At the r2SCAN level, Au₇Ca₃Si₂ [P2/m] shows an average atomic basin volume of calcium from Bader analysis of 13.8 Å3, an average atomic basin volume of gold from Bader analysis of 26.6 Å3 and an average atomic basin volume of silicon from Bader analysis of 13.1 Å3. According to r2SCAN, AgCa₆Cu₂ [Immm] has an average atomic basin volume of calcium from Bader analysis of 19.6 Å3, an average atomic basin volume of copper from Bader analysis of 38.4 Å3 and an average atomic basin volume of silver from Bader analysis of 56.1 Å3. At the r2SCAN level, AcK₃O₉U₂ [P3̄m1] shows an average atomic basin volume of potassium from Bader analysis of 19.8 Å3, an average atomic basin volume of actinium from Bader analysis of 21.8 Å3, an average atomic basin volume of uranium from Bader analysis of 14.3 Å3 and an average atomic basin volume of oxygen from Bader analysis of 16.6 Å3. At the r2SCAN level, BaInSn [Imm2] shows an average atomic basin volume of barium from Bader analysis of 30.9 Å3, an average atomic basin volume of indium from Bader analysis of 31.8 Å3 and an average atomic basin volume of tin from Bader analysis of 41.7 Å3. According to r2SCAN, B₄NbTaW₂ [Pmm2] has an average atomic basin volume of tantalum from Bader analysis of 11.8 Å3, an average atomic basin volume of niobium from Bader analysis of 11.8 Å3, an average atomic basin volume of tungsten from Bader analysis of 14.0 Å3 and an average atomic basin volume of boron from Bader analysis of 8.7 Å3. According to r2SCAN, CuOScSe [P4/nmm] has an average atomic basin volume of copper from Bader analysis of 12.4 Å3, an average atomic basin volume of scandium from Bader analysis of 9.6 Å3, an average atomic basin volume of oxygen from Bader analysis of 11.6 Å3 and an average atomic basin volume of selenium from Bader analysis of 25.3 Å3. At the r2SCAN+U level, BaAgCoF6 [P1] shows an average atomic basin volume of silver from Bader analysis of 18.8 Å3, an average atomic basin volume of barium from Bader analysis of 21.8 Å3, an average atomic basin volume of cobalt from Bader analysis of 7.2 Å3 and an average atomic basin volume of fluorine from Bader analysis of 12.7 Å3. At the r2SCAN+rVV10 level, Y5Br8 [C2/m] shows an average atomic basin volume of yttrium from Bader analysis of 19.7 Å3 and an average atomic basin volume of bromine from Bader analysis of 37.4 Å3. At the r2SCAN+rVV10 level, AsBiGa₂ [P4̄m2] shows an average atomic basin volume of gallium from Bader analysis of 19.6 Å3, an average atomic basin volume of bismuth from Bader analysis of 37.2 Å3 and an average atomic basin volume of arsenic from Bader analysis of 30.5 Å3. At the r2SCAN+rVV10 level, Al₂HgSe₃Te [P1] shows an average atomic basin volume of mercury from Bader analysis of 26.6 Å3, an average atomic basin volume of aluminum from Bader analysis of 6.8 Å3, an average atomic basin volume of tellurium from Bader analysis of 42.0 Å3 and an average atomic basin volume of selenium from Bader analysis of 36.1 Å3. According to r2SCAN, Au₃CaLa₂ [P4/mmm] has an average atomic basin volume of calcium from Bader analysis of 14.6 Å3, an average atomic basin volume of lanthanum from Bader analysis of 22.3 Å3 and an average atomic basin volume of gold from Bader analysis of 32.1 Å3. According to r2SCAN, Au₆HfPd₂ [C2/m] has an average atomic basin volume of hafnium from Bader analysis of 12.2 Å3, an average atomic basin volume of palladium from Bader analysis of 16.2 Å3 and an average atomic basin volume of gold from Bader analysis of 18.3 Å3. At the r2SCAN level, Fe₄Sb₂Y [P4₂/mnm] shows an average atomic basin volume of yttrium from Bader analysis of 16.3 Å3, an average atomic basin volume of iron from Bader analysis of 13.5 Å3 and an average atomic basin volume of antimony from Bader analysis of 26.9 Å3. At the r2SCAN+rVV10 level, Bi₂Eu₃F₄S₄ [I4/mmm] shows an average atomic basin volume of europium from Bader analysis of 17.5 Å3, an average atomic basin volume of bismuth from Bader analysis of 23.5 Å3, an average atomic basin volume of sulfur from Bader analysis of 27.1 Å3 and an average atomic basin volume of fluorine from Bader analysis of 13.5 Å3. According to r2SCAN, AuGa₂Pd₈ [C2/m] has an average atomic basin volume of palladium from Bader analysis of 15.6 Å3, an average atomic basin volume of gold from Bader analysis of 17.9 Å3 and an average atomic basin volume of gallium from Bader analysis of 11.2 Å3. According to r2SCAN+rVV10, Eu₃InP₃ [Pnma] has an average atomic basin volume of europium from Bader analysis of 20.9 Å3, an average atomic basin volume of indium from Bader analysis of 20.1 Å3 and an average atomic basin volume of phosphorus from Bader analysis of 31.4 Å3. At the r2SCAN level, MgO₃Po [Pnma] shows an average atomic basin volume of magnesium from Bader analysis of 4.7 Å3, an average atomic basin volume of polonium from Bader analysis of 15.5 Å3 and an average atomic basin volume of oxygen from Bader analysis of 13.4 Å3. At the r2SCAN level, Ag4Zn2Al3 [C2/m] shows an average atomic basin volume of silver from Bader analysis of 20.2 Å3, an average atomic basin volume of zinc from Bader analysis of 15.3 Å3 and an average atomic basin volume of aluminum from Bader analysis of 11.6 Å3. At the r2SCAN level, Al₄Au₃Ba₂Ge [P4̄m2] shows an average atomic basin volume of barium from Bader analysis of 25.2 Å3, an average atomic basin volume of gold from Bader analysis of 34.2 Å3, an average atomic basin volume of aluminum from Bader analysis of 11.4 Å3 and an average atomic basin volume of germanium from Bader analysis of 27.5 Å3. According to r2SCAN, Pd5InSn [P4/mmm] has an average atomic basin volume of palladium from Bader analysis of 17.9 Å3, an average atomic basin volume of indium from Bader analysis of 14.8 Å3 and an average atomic basin volume of tin from Bader analysis of 17.0 Å3. According to r2SCAN, MnO₆Pd₂ [Pnnm] has an average atomic basin volume of manganese from Bader analysis of 6.7 Å3, an average atomic basin volume of palladium from Bader analysis of 10.7 Å3 and an average atomic basin volume of oxygen from Bader analysis of 10.3 Å3. At the r2SCAN level, CCr₂Ge MAX phase shows an average atomic basin volume of chromium from Bader analysis of 9.3 Å3, an average atomic basin volume of germanium from Bader analysis of 18.7 Å3 and an average atomic basin volume of carbon from Bader analysis of 10.4 Å3. According to r2SCAN, Cu₃Ni₂Sc₄ [P3̄m1] has an average atomic basin volume of scandium from Bader analysis of 11.3 Å3, an average atomic basin volume of nickel from Bader analysis of 20.7 Å3 and an average atomic basin volume of copper from Bader analysis of 18.5 Å3. According to r2SCAN, Gd3Mg3HgIn2 [P-62m] has an average atomic basin volume of gadolinium from Bader analysis of 21.8 Å3, an average atomic basin volume of magnesium from Bader analysis of 8.9 Å3, an average atomic basin volume of mercury from Bader analysis of 48.7 Å3 and an average atomic basin volume of indium from Bader analysis of 44.2 Å3. At the r2SCAN level, Ni₂Pt [Cmcm] shows an average atomic basin volume of nickel from Bader analysis of 10.3 Å3 and an average atomic basin volume of platinum from Bader analysis of 16.5 Å3. According to r2SCAN, Ca₆In₂O [Fm3̄m] has an average atomic basin volume of calcium from Bader analysis of 16.9 Å3, an average atomic basin volume of indium from Bader analysis of 59.6 Å3 and an average atomic basin volume of oxygen from Bader analysis of 16.2 Å3. According to r2SCAN+U, GeNiO₆Te [P3̄1c] has an average atomic basin volume of nickel from Bader analysis of 9.4 Å3, an average atomic basin volume of germanium from Bader analysis of 6.0 Å3, an average atomic basin volume of tellurium from Bader analysis of 8.4 Å3 and an average atomic basin volume of oxygen from Bader analysis of 11.9 Å3. At the r2SCAN+U+rVV10 level, As₂F₁₂Mn [P1̄] shows an average atomic basin volume of manganese from Bader analysis of 10.0 Å3, an average atomic basin volume of arsenic from Bader analysis of 5.1 Å3 and an average atomic basin volume of fluorine from Bader analysis of 13.6 Å3. At the r2SCAN+rVV10 level, AsO2 [Pnma] shows an average atomic basin volume of arsenic from Bader analysis of 11.5 Å3 and an average atomic basin volume of oxygen from Bader analysis of 14.4 Å3. According to r2SCAN+rVV10, C9H15BN8 [P-1] has an average atomic basin volume of carbon from Bader analysis of 9.5 Å3, an average atomic basin volume of hydrogen from Bader analysis of 6.7 Å3, an average atomic basin volume of boron from Bader analysis of 2.4 Å3 and an average atomic basin volume of nitrogen from Bader analysis of 13.6 Å3. At the r2SCAN level, As₄Ga₄HgS [R3m] shows an average atomic basin volume of mercury from Bader analysis of 25.7 Å3, an average atomic basin volume of gallium from Bader analysis of 16.5 Å3, an average atomic basin volume of arsenic from Bader analysis of 28.8 Å3 and an average atomic basin volume of sulfur from Bader analysis of 25.9 Å3. According to r2SCAN, MgPRh [P6̄2m] has an average atomic basin volume of magnesium from Bader analysis of 5.3 Å3, an average atomic basin volume of rhodium from Bader analysis of 18.4 Å3 and an average atomic basin volume of phosphorus from Bader analysis of 20.0 Å3.